{"formula": "Pb₂SeTe", "sg": "P4/nmm", "case": "(001) plane strained biaxially by +2.4%, remaining dimensions unchanged", "xc": "SOGGA", "remark": "without LO-TO splitting", "highest optical phonon frequency at Γ [1/cm]": 125}
{"formula": "tin(II) oxide (SnO)", "sg": "Pmn2₁", "case": "biaxial ε∥ = +1%, (001) plane", "xc": "rVV10", "remark": "without LO-TO splitting", "highest optical phonon frequency at Γ [1/cm]": 462}
{"formula": "Rb₂LiScF₆", "sg": "Fm-3m", "case": "fixed Rb₂LiGaF₆ cell", "xc": "r²SCAN", "remark": "without LO-TO splitting", "highest optical phonon frequency at Γ [1/cm]": 519}
{"formula": "Sc₂GaP", "sg": "Cmcm", "case": "biaxial ε∥ = -0.5%, (001) plane", "xc": "r²SCAN", "remark": "without LO-TO splitting", "highest optical phonon frequency at Γ [1/cm]": 374}
{"formula": "lithium aluminum iodide (LiAlI₄)", "sg": "I-4", "case": "(100) plane strained biaxially by -1.5%, remaining dimensions unchanged", "xc": "r²SCAN", "remark": "without LO-TO splitting", "highest optical phonon frequency at Γ [1/cm]": 338}
{"formula": "MgAuCuGa", "sg": "F-43m", "xc": "HSE", "remark": "without LO-TO splitting", "highest optical phonon frequency at Γ [1/cm]": 254}
{"formula": "HfNbCu", "sg": "P4/nmm", "xc": "PET-OMat-S (machine-learned potential)", "remark": "without LO-TO splitting", "highest optical phonon frequency at Γ [1/cm]": 221}
{"formula": "ZnCuP2O7", "sg": "P1", "xc": "GGA-PBEsol", "remark": "without LO-TO splitting", "highest optical phonon frequency at Γ [1/cm]": 1116}